DFT results

[PET-MAD-S 1.6 (machine-learned potential)] InB5As2Sb4 (P3m1): lowest optical-branch frequency at the BZ center (negative for an imaginary mode) = 37.23 cm-1